DFT results

YRhAl5 (space group P4/mmm); HSE06; elastic constant C33 208.7 GPa; elastic constant C44 72.60 GPa; Poisson's ratio (Hill average) 0.217
trigonal MgYCuP₂ (space group P3m1); PBEsol; elastic constant C33 99.53 GPa; elastic constant C44 48.60 GPa; Poisson's ratio (Hill average) 0.246; longitudinal speed of sound in a polycrystal 5.868 km/s; transverse speed of sound in a polycrystal 3.405 km/s; elastic Debye temperature 426.3 K
rhombohedral Hg₄SrZn₃O₈ (space group R3̄m); PBEsol; elastic constant C33 326.9 GPa; elastic constant C44 3.33 GPa; highest zone-centre vibration of the computed cell 651.6 cm⁻¹; energy of mixing from HgZnO2 and HgSrO2 in the R-3m structure 57.00 meV/atom; Poisson's ratio (Hill average) 0.407
MAX-phase Hf₂AlC; PBEsol; elastic constant C33 267.9 GPa; elastic constant C44 109.4 GPa; Poisson's ratio (Hill average) 0.191; longitudinal speed of sound in a polycrystal 5.383 km/s; transverse speed of sound in a polycrystal 3.326 km/s; elastic Debye temperature 431.0 K
tetragonal SrLa₄Se₅ (space group I4/mmm); PBEsol; elastic constant C33 169.1 GPa; elastic constant C44 17.86 GPa; Poisson's ratio (Hill average) 0.285; longitudinal speed of sound in a polycrystal 4.329 km/s; transverse speed of sound in a polycrystal 2.373 km/s; elastic Debye temperature 260.7 K
tetragonal Al₂TeSe₄ (space group I4/m); LDA; elastic constant C33 97.36 GPa; elastic constant C44 21.83 GPa; Poisson's ratio (Hill average) 0.172; longitudinal speed of sound in a polycrystal 3.559 km/s; transverse speed of sound in a polycrystal 2.241 km/s; elastic Debye temperature 254.3 K
trigonal TaTi₂SnSe₈ (space group P3m1); rVV10; elastic constant C33 43.86 GPa; elastic constant C44 10.71 GPa; Poisson's ratio (Hill average) 0.262
tetragonal V₂NbTa₂C₅ (space group I4/mmm); PBEsol; elastic constant C33 710.8 GPa; elastic constant C44 176.7 GPa; Poisson's ratio (Hill average) 0.226; longitudinal speed of sound in a polycrystal 7.821 km/s; transverse speed of sound in a polycrystal 4.655 km/s; elastic Debye temperature 707.5 K
tetragonal LaAu₄ (space group I4/mmm); PBEsol; elastic constant C33 153.4 GPa; elastic constant C44 14.29 GPa; Poisson's ratio (Hill average) 0.421; longitudinal speed of sound in a polycrystal 3.101 km/s; transverse speed of sound in a polycrystal 1.148 km/s; elastic Debye temperature 140.8 K
MgAgCl3 (space group R-3); PBEsol; elastic constant C33 49.70 GPa; elastic constant C44 3.09 GPa; Poisson's ratio (Hill average) 0.422; longitudinal speed of sound in a polycrystal 3.825 km/s; transverse speed of sound in a polycrystal 1.406 km/s; elastic Debye temperature 170.7 K
tetragonal Ir₂PdGa₃ (space group P4/mmm); PBEsol; elastic constant C33 246.6 GPa; elastic constant C44 52.93 GPa; Poisson's ratio (Hill average) 0.367; longitudinal speed of sound in a polycrystal 4.575 km/s; transverse speed of sound in a polycrystal 2.099 km/s; elastic Debye temperature 292.2 K
tetragonal Y₃Cu₂Ag (space group P4/mmm); PBEsol; elastic constant C33 118.2 GPa; elastic constant C44 38.47 GPa; Poisson's ratio (Hill average) 0.307; longitudinal speed of sound in a polycrystal 4.314 km/s; transverse speed of sound in a polycrystal 2.275 km/s; elastic Debye temperature 274.3 K
rhombohedral V₂WMo₂ (space group R3̄m); PBEsol; elastic constant C33 355.7 GPa; elastic constant C44 118.5 GPa; Poisson's ratio (Hill average) 0.330; longitudinal speed of sound in a polycrystal 5.926 km/s; transverse speed of sound in a polycrystal 2.985 km/s; elastic Debye temperature 409.7 K
hexagonal Sc₃IrRh₂Sn₃ (space group P6̄2m); PBEsol; elastic constant C33 125.4 GPa; elastic constant C44 59.73 GPa; Poisson's ratio (Hill average) 0.348; longitudinal speed of sound in a polycrystal 4.630 km/s; transverse speed of sound in a polycrystal 2.235 km/s; elastic Debye temperature 282.5 K
hexagonal Mg₃La₃PdAu₂ (space group P6̄2m); PBEsol; elastic constant C33 82.17 GPa; elastic constant C44 30.87 GPa; Poisson's ratio (Hill average) 0.365; longitudinal speed of sound in a polycrystal 3.470 km/s; transverse speed of sound in a polycrystal 1.602 km/s; elastic Debye temperature 186.0 K
tetragonal FeAlGe (space group P4₂/mmc); PBEsol; elastic constant C33 351.7 GPa; elastic constant C44 74.52 GPa; Poisson's ratio (Hill average) 0.258
hexagonal Mg₃RuPd₂In₃ (space group P6̄2m); r2SCAN; elastic constant C33 99.78 GPa; elastic constant C44 40.49 GPa; Poisson's ratio (Hill average) 0.337; longitudinal speed of sound in a polycrystal 4.338 km/s; transverse speed of sound in a polycrystal 2.152 km/s; elastic Debye temperature 271.8 K
Y3ScIn4 (space group P4/mmm); PBEsol; elastic constant C33 78.74 GPa; elastic constant C44 52.99 GPa; Poisson's ratio (Hill average) 0.323
Mg4Ir2GeSi (space group P-6m2); PBEsol; elastic constant C33 151.0 GPa; elastic constant C44 67.71 GPa; Poisson's ratio (Hill average) 0.251; longitudinal speed of sound in a polycrystal 5.327 km/s; transverse speed of sound in a polycrystal 3.072 km/s; elastic Debye temperature 396.3 K
hexagonal Ca₃Sn (space group P6₃/mmc); PBEsol; elastic constant C33 72.10 GPa; elastic constant C44 24.88 GPa; Poisson's ratio (Hill average) 0.216; longitudinal speed of sound in a polycrystal 4.348 km/s; transverse speed of sound in a polycrystal 2.617 km/s; elastic Debye temperature 277.0 K
trigonal Hf₂Ni₄ZnAl (space group P3̄m1); PBEsol; elastic constant C33 265.4 GPa; elastic constant C44 62.49 GPa; Poisson's ratio (Hill average) 0.331; longitudinal speed of sound in a polycrystal 5.002 km/s; transverse speed of sound in a polycrystal 2.514 km/s; elastic Debye temperature 348.8 K
hexagonal LaRh₆Sn₄ (space group P6̄m2); HSE06; elastic constant C33 222.2 GPa; elastic constant C44 76.47 GPa; Poisson's ratio (Hill average) 0.338
rhombohedral La₂Sc₃ (space group R3̄m); PBEsol; elastic constant C33 83.50 GPa; elastic constant C44 28.66 GPa; Poisson's ratio (Hill average) 0.229; longitudinal speed of sound in a polycrystal 3.945 km/s; transverse speed of sound in a polycrystal 2.338 km/s; elastic Debye temperature 256.4 K
MgZnGe2P4 (space group I-4); PBEsol; elastic constant C33 106.4 GPa; elastic constant C44 51.64 GPa; highest zone-centre vibration of the computed cell 398.1 cm⁻¹; Poisson's ratio (Hill average) 0.281; longitudinal speed of sound in a polycrystal 5.961 km/s; transverse speed of sound in a polycrystal 3.288 km/s
tetragonal Sc₃Ni₂Ga (space group P4/mmm); PBEsol; elastic constant C33 152.7 GPa; elastic constant C44 59.65 GPa; Poisson's ratio (Hill average) 0.289; longitudinal speed of sound in a polycrystal 5.670 km/s; transverse speed of sound in a polycrystal 3.089 km/s; elastic Debye temperature 405.2 K
tetragonal TiTaCo₂Al₄ (space group P4mm); PBEsol; elastic constant C33 223.1 GPa; elastic constant C44 74.39 GPa; Poisson's ratio (Hill average) 0.260
tetragonal ZrIr₂Cu (space group P4/mmm); PBEsol; elastic constant C33 343.7 GPa; elastic constant C44 124.9 GPa; Poisson's ratio (Hill average) 0.303
tetragonal BaLaSb (space group I4/mmm); r2SCAN; elastic constant C33 65.10 GPa; elastic constant C44 14.78 GPa; Poisson's ratio (Hill average) 0.292; longitudinal speed of sound in a polycrystal 3.150 km/s; transverse speed of sound in a polycrystal 1.707 km/s; elastic Debye temperature 167.7 K
Sc3S2 (space group R-3c); PBEsol; elastic constant C33 149.3 GPa; elastic constant C44 38.13 GPa; Poisson's ratio (Hill average) 0.330; longitudinal speed of sound in a polycrystal 6.436 km/s; transverse speed of sound in a polycrystal 3.239 km/s; elastic Debye temperature 403.4 K
SrRh2SiAs (space group I4mm); PBEsol; elastic constant C33 110.9 GPa; elastic constant C44 72.81 GPa; Poisson's ratio (Hill average) 0.235; longitudinal speed of sound in a polycrystal 4.960 km/s; transverse speed of sound in a polycrystal 2.917 km/s; elastic Debye temperature 368.3 K
rhombohedral InBP₂ (space group R3m); PBEsol; elastic constant C33 242.6 GPa; elastic constant C44 32.16 GPa; Poisson's ratio (Hill average) 0.299; Vickers hardness (empirical estimate) 5.980 GPa; longitudinal speed of sound in a polycrystal 5.626 km/s; transverse speed of sound in a polycrystal 3.011 km/s
tetragonal Ag₉Cu (space group P4/mmm); PBEsol; elastic constant C33 148.9 GPa; elastic constant C44 54.50 GPa; Poisson's ratio (Hill average) 0.358; longitudinal speed of sound in a polycrystal 4.046 km/s; transverse speed of sound in a polycrystal 1.903 km/s; elastic Debye temperature 252.4 K